DFT results

r2SCAN run on Sr₂Zn₅Sn₃ (Cmm2), Ca_Sr center (next to 4 Sn and 12 Zn), 1 in 6 finished: density of states within about 0.4 eV of the Fermi energy = 0.250 states/eV per atom
PBEsol run on TiAl7 (Fm-3m), neutral O interstitial, 32-atom cell finished: density of states within about 0.4 eV of the Fermi energy = 0.549 states/eV per atom
PBEsol run on Ga₃N₂As (P3m1) finished: density of states within about 0.4 eV of the Fermi energy = 0.146 states/eV per atom
r2SCAN run on Ba₃Nb₂S₇ (I4/mmm), neutral Sᵢ center, 24-atom cell finished: density of states within about 0.4 eV of the Fermi energy = 0.262 states/eV per atom
PBEsol run on Ta₇Nb₅ (Cmmm), Mo_Nb center (site 3 of 3), 1 in 10 finished: density of states within about 0.4 eV of the Fermi energy = 1.303 states/eV per atom
r2SCAN+D3(BJ)-ATM run on Sr2Ca2In2N (I41/amd) finished: density of states within about 0.4 eV of the Fermi energy = 0.369 states/eV per atom
HSE06 run on VW₂B₂ (P4/mbm), neutral Vac_W center, 30-atom cell finished: density of states within about 0.4 eV of the Fermi energy = 0.301 states/eV per atom
HSE06 run on Ca₃Cu₈Ga₃ (P-1) finished: density of states within about 0.4 eV of the Fermi energy = 0.333 states/eV per atom